Simulation summary

the reaction Si2H6* → 2 SiH3* on Si-terminated Mo3Si(110) precovered with 3.7 N(CH3)2 per nm², 1.35 nm² cell by optB88-vdW//rev-vdW-DF2 (remark: not checked against measurements; the layer rearranges into a higher form than its reference, and a lower one may exist; an adsorbate has partly split; an adsorbed state may be short-lived; the search may have missed a lower arrangement of the layer) → energy of reaction with all species adsorbed separately 0.18 eV
GaF3(01-12) with one added GaF3 unit, ligand transfer F* + Hhfac → hfac* + HF, which hands hfac to the added Ga atom (originally bonded to 6 F), 2.01 nm² cell by HSE06-D3(BJ)//r2SCAN+rVV10 (remark: not checked against measurements; a surface atom is also pulled from its site) → reaction energy from the separated reactants to the separated products -0.30 eV, ΔE from separated reactants to adsorbed products, prior to desorption -0.76 eV, E_des(product) 0.45 eV
CH3CH(CH3)CH3* dissociating to CH3CH(CH2)CH3* + H* on Al/Cu-terminated θ-CuAl2(101) by RPBE//rev-vdW-DF2 (remark: not checked against measurements) → energy of reaction with all species adsorbed separately 0.38 eV
O3* dissociation to O2* + O* on CO/Rh(111) with 9.9 CO species/nm², surface cell area 1.01 nm² by RPBE//rev-vdW-DF2 (remark: not checked against measurements; it may split as it lands) → energy of reaction with all species adsorbed separately -1.76 eV
the reaction CH2CCHCCH2* → CH2CCHCCH* + H* on Ni/Si-terminated NiSi(010) (axes b < a < c) by RPBE//rev-vdW-DF2 (remark: not checked against measurements) → energy of reaction with all species adsorbed separately 0.19 eV
bare (10-10)-oriented AlN substrate, etch step *Al + *NH2 + HBr(g) → *Al-Br + NH3(g) (HBr turning NH2 into NH3; once the site has reacted with 2 HBr), 0.93 nm² surface cell by r2SCAN+rVV10 (remark: not checked against measurements; other bonds change too) → reaction energy ΔE at the most favourable site found (isolated reactants to isolated products) 0.66 eV
reaction Al(N(CH3)2)2(iPr-amd)* → Al(N(CH3)2)(iPr-amd)* + N(CH3)2* on Al/Cu-terminated η2-CuAl(001) (axes b < c < a), iPr-amd: N,N'-diisopropylacetamidinate by rev-vdW-DF2 (remark: this method puts whole depositions too far uphill) → energy of reaction with all species adsorbed separately -0.09 eV
SiIN(CH3)2(a) → N(CH3)2(a) + SiI(a) at the Si-terminated Mo5Si3(110) surface by RPBE//rev-vdW-DF2 (remark: not checked against measurements) → energy of reaction with all species adsorbed separately -0.24 eV
reaction Si2H6* → 2 SiH3* on Ru/Si-terminated CsCl-type RuSi(110) precovered with 2.1 tmm per nm², 0.97 nm² cell, tmm: trimethylenemethane by optB88-vdW//rev-vdW-DF2 (remark: not checked against measurements; an adsorbate has partly split; it may split as it lands) → energy of reaction with all species adsorbed separately -0.38 eV
amorphous ZnSnO3, reaction Zn-O + HCl → Zn-Cl + H-O of one molecule with one Zn-O bond, mean over 2 typical bonds by r2SCAN on r2SCAN+rVV10 geometries (remark: the same calculation in r2SCAN+rVV10 missed its lab check on reaction energies; a learned potential made the glass; the search is unsure in glasses with a metal; many such bonds gave no path; at some sites the attacked bond doesn't fully break; at some sites the energy may include a settling of the glass) → energy of reaction from the separated gas molecule and glass, negative when energetically favored 0.92 eV
the reaction CH3OH* → CH3* + OH* on Ir(211) precovered with 1.8 CH2CHCH2 per nm², 1.09 nm² cell by r2SCAN+rVV10//rev-vdW-DF2 (remark: not checked against measurements) → energy of reaction with all species adsorbed separately -1.27 eV
the reaction Al(CH3)2F* → Al(CH3)2* + F* on Al-terminated D023-ZrAl3(110) by rev-vdW-DF2 (remark: this method puts whole depositions too far uphill) → energy of reaction with all species adsorbed separately 0.26 eV